DFT results

## TlCuMnSe2 (I-4m2), Bi substituting for Mn, 1 in 5
r2SCAN+rVV10 results
remark: not the ground state
net spin moment of the cell: 19 μB
largest spin moment on one atom: 4.279 μB

## Cu2Al2S3Te (C2), Sb substituting for Te, 1 in 4
LDA results
remark: doubtful
net spin moment of the cell: 0.000 μB
largest spin moment on one atom: 0.000 μB

## hexagonal Ga2S3, S-site Bi (site 3 of 3), 1 of 18 replaced
r2SCAN+D4 results
net spin moment of the cell: 1 μB
largest spin moment on one atom: 0.302 μB

## beta-NaFeO2-type MgN2Si, Mg-site Re, doped with 25% rhenium
PBEsol results
remark: doubtful: the moment doesn't fit the electron count, so bands are partly filled on this k-mesh
net spin moment of the cell: 1.556 μB
largest spin moment on one atom: 0.721 μB